solid Sc(C8H13O3)3 (C8H13O3 has SMILES CC([O-])=CC(=O)OC(C)(C)C), molecular crystal, space group P21/c, 4 formula units per primitive cell, hypothetical packing copied from the Fe analogue by r2SCAN-D4//rev-vdW-DF2 (remark: the same calculation in rev-vdW-DF2 missed its lab check on differences between like compounds) -> static sublimation energy without vibrational contributions 143.0 kJ mol⁻¹, estimated sublimation enthalpy ΔH_sub at 298 K (static ΔE_sub − 2RT) 138.0 kJ mol⁻¹, van der Waals (D4) contribution to the static-lattice sublimation energy 103.8 kJ mol⁻¹
solid Pd(C7H5O2)2 (C7H5O2 has SMILES O=c1cccccc1[O-]), molecular crystal, space group P21/c, 4 formula units per primitive cell by r2SCAN-D4//rev-vdW-DF2 (remark: the same calculation in rev-vdW-DF2 missed its lab check on differences between like compounds) -> static sublimation energy without vibrational contributions 155.5 kJ mol⁻¹, enthalpy of sublimation at 298 K 150.6 kJ mol⁻¹, van der Waals (D4) contribution to the static-lattice sublimation energy 83.1 kJ mol⁻¹
solid C3H9BF3P (SMILES C[P+](C)(C)[B-](F)(F)F), crystal of discrete molecules packed in P21/m, 2 f.u. in the primitive cell by rev-vdW-DF2 (remark: this method missed its lab check on differences between like compounds; this functional's sublimation energies depend on the pseudopotentials) -> static sublimation energy without vibrational contributions 99.7 kJ mol⁻¹, enthalpy of sublimation at 298 K 93.1 kJ mol⁻¹, cohesive energy of the crystal relative to unrelaxed molecules 112.2 kJ mol⁻¹, ΔE_relax (isolated molecule, crystal geometry → optimized geometry) -12.5 kJ mol⁻¹
sublimation Zn(C4H7)2(s) → Zn(C4H7)2(g) (C4H7 has SMILES [CH-]=C(C)C), chain structure, space group P21, 16 formula units per primitive cell by PBE0-D4//rev-vdW-DF2 (remark: the same calculation in rev-vdW-DF2 missed its lab check on differences between like compounds) -> static sublimation energy without vibrational contributions 95.3 kJ mol⁻¹, estimated sublimation enthalpy ΔH_sub at 298 K (static ΔE_sub − 2RT) 90.4 kJ mol⁻¹, van der Waals (D4) contribution to the static-lattice sublimation energy 87.1 kJ mol⁻¹
solid Y(ptac)3(bipy), hypothetical molecular crystal built by substitution into the Er analogue's structure, P-1, 2 f.u. per primitive cell by rev-vdW-DF2 (remark: this method missed its lab check on differences between like compounds; this functional's sublimation energies depend on the pseudopotentials) -> static sublimation energy without vibrational contributions 208.7 kJ mol⁻¹, estimated sublimation enthalpy ΔH_sub at 298 K (static ΔE_sub − 2RT) 203.8 kJ mol⁻¹, cohesive energy of the crystal relative to unrelaxed molecules 225.7 kJ mol⁻¹, ΔE_relax (isolated molecule, crystal geometry → optimized geometry) -16.9 kJ mol⁻¹
solid Ga(C4H10NO)(tBu)2 (C4H10NO has SMILES CNCCC[O-]), molecular crystal, space group Pbcn, 8 formula units per primitive cell by r2SCAN-D4//rev-vdW-DF2 (remark: the same calculation in rev-vdW-DF2 missed its lab check on differences between like compounds) -> static sublimation energy without vibrational contributions 112.1 kJ mol⁻¹, estimated sublimation enthalpy ΔH_sub at 298 K (static ΔE_sub − 2RT) 107.1 kJ mol⁻¹, van der Waals (D4) contribution to the static-lattice sublimation energy 59.4 kJ mol⁻¹
sublimation In2(dmae)2(Me)4(s) → In2(dmae)2(Me)4(g), molecular crystal, space group Pna21 by rev-vdW-DF2 (remark: this method missed its lab check on differences between like compounds; this functional's sublimation energies depend on the pseudopotentials) -> static sublimation energy without vibrational contributions 120.4 kJ mol⁻¹, enthalpy of sublimation at 298 K 115.9 kJ mol⁻¹, cohesive energy of the crystal relative to unrelaxed molecules 126.3 kJ mol⁻¹, ΔE_relax (isolated molecule, crystal geometry → optimized geometry) -5.8 kJ mol⁻¹
solid Hf(C12H24N3)2Cl2 (C12H24N3 has SMILES CC(C)N=C([N-]C(C)C)N1CCCCC1), hypothetical molecular crystal built by substitution into the Ti analogue's structure, P-1, 2 f.u. per primitive cell by r2SCAN+rVV10//rev-vdW-DF2 (remark: the same calculation in rev-vdW-DF2 missed its lab check on differences between like compounds) -> static sublimation energy without vibrational contributions 186.0 kJ mol⁻¹, estimated sublimation enthalpy ΔH_sub at 298 K (static ΔE_sub − 2RT) 181.1 kJ mol⁻¹
solid Cd(C6H16N2)(hfac)2 (C6H16N2 has SMILES CCN(CC)CCN), molecular crystal, space group Pbca, 8 formula units per primitive cell, an ordered model of a disordered crystal by r2SCAN-D4//rev-vdW-DF2 (remark: the same calculation in rev-vdW-DF2 missed its lab check on differences between like compounds) -> static sublimation energy without vibrational contributions 154.7 kJ mol⁻¹, estimated sublimation enthalpy ΔH_sub at 298 K (static ΔE_sub − 2RT) 149.7 kJ mol⁻¹, van der Waals (D4) contribution to the static-lattice sublimation energy 77.5 kJ mol⁻¹
sublimation Mg2(C8H17N2)4(s) → Mg2(C8H17N2)4(g) (C8H17N2 has SMILES CC[N-]C(C)=NC(C)(C)C), molecular crystal in P21/c with Z = 4 in the primitive cell, ordered approximant of a disordered structure by PBE0-D4//rev-vdW-DF2 (remark: the same calculation in rev-vdW-DF2 missed its lab check on differences between like compounds) -> static sublimation energy without vibrational contributions 133.5 kJ mol⁻¹, estimated sublimation enthalpy ΔH_sub at 298 K (static ΔE_sub − 2RT) 128.6 kJ mol⁻¹, van der Waals (D4) contribution to the static-lattice sublimation energy 174.6 kJ mol⁻¹
solid Gd(hmds)(C5Me5)2, hypothetical molecular crystal built by substitution into the La analogue's structure, P-3, 6 f.u. per primitive cell by r2SCAN-D4//rev-vdW-DF2 (remark: the same calculation in rev-vdW-DF2 missed its lab check on differences between like compounds) -> static sublimation energy without vibrational contributions 128.1 kJ mol⁻¹, estimated sublimation enthalpy ΔH_sub at 298 K (static ΔE_sub − 2RT) 123.2 kJ mol⁻¹, van der Waals (D4) contribution to the static-lattice sublimation energy 95.7 kJ mol⁻¹
the sublimation Al2(hmds)2(Me)2(NH2)2(s) → Al2(hmds)2(Me)2(NH2)2(g), molecular crystal, space group P21/c, 2 formula units per primitive cell, hypothetical packing copied from the Ga analogue by r2SCAN-D4//rev-vdW-DF2 (remark: the same calculation in rev-vdW-DF2 missed its lab check on differences between like compounds) -> static sublimation energy without vibrational contributions 140.8 kJ mol⁻¹, enthalpy of sublimation at 298 K 136.5 kJ mol⁻¹, van der Waals (D4) contribution to the static-lattice sublimation energy 96.4 kJ mol⁻¹
solid Lu(C10H10F7O2)3(bipy) (C10H10F7O2 has SMILES CC(C)(C)C(=O)C=C([O-])C(F)(F)C(F)(F)C(F)(F)F), hypothetical molecular crystal built by substitution into the Dy analogue's structure, P21/c, 4 f.u. per primitive cell by rev-vdW-DF2 (remark: this method missed its lab check on differences between like compounds; this functional's sublimation energies depend on the pseudopotentials) -> static sublimation energy without vibrational contributions 195.8 kJ mol⁻¹, estimated sublimation enthalpy ΔH_sub at 298 K (static ΔE_sub − 2RT) 190.8 kJ mol⁻¹, cohesive energy of the crystal relative to unrelaxed molecules 213.0 kJ mol⁻¹, ΔE_relax (isolated molecule, crystal geometry → optimized geometry) -17.2 kJ mol⁻¹
sublimation Ho(O2CtBu)3(s) → Ho(O2CtBu)3(g), chain structure, space group P63/m, an ordered model of a disordered crystal by r2SCAN+rVV10//rev-vdW-DF2 (remark: the same calculation in rev-vdW-DF2 missed its lab check on differences between like compounds; the volume may be wrong, to judge by measurements) -> static sublimation energy without vibrational contributions 276.5 kJ mol⁻¹, enthalpy of sublimation at 298 K 270.2 kJ mol⁻¹
solid Cr(C12H20N)2 (C12H20N has SMILES CC(C)(C)c1ccc(C(C)(C)C)[n-]1), molecular crystal, space group P-421c, 4 formula units per primitive cell by r2SCAN-D4//rev-vdW-DF2 (remark: the same calculation in rev-vdW-DF2 missed its lab check on differences between like compounds) -> static sublimation energy without vibrational contributions 113.8 kJ mol⁻¹, estimated sublimation enthalpy ΔH_sub at 298 K (static ΔE_sub − 2RT) 108.8 kJ mol⁻¹, van der Waals (D4) contribution to the static-lattice sublimation energy 83.9 kJ mol⁻¹
sublimation of 2 mol of solid CdBr2 to 1 mol of gaseous Cd2Br4, layered structure, space group R-3m, 1 formula unit per primitive cell by PBE0-D4//rev-vdW-DF2 (remark: the same calculation in rev-vdW-DF2 missed its lab check on differences between like compounds; the volume may be wrong, to judge by measurements) -> static sublimation energy without vibrational contributions 253.6 kJ mol⁻¹, enthalpy of sublimation at 298 K 248.8 kJ mol⁻¹